We ran r2SCAN on the ZrPtZn(130) surface (Cmcm, No. 63) (remark: on (130), with the saddle 0.85 eV below the gas) and found that its barrier to splitting gaseous H2O in r2SCAN is 0.00 eV. We ran r²SCAN+rVV10 on the (111) surface of Ga2SnTe (I-42d) and found that its surface energy is 0.68 J/m².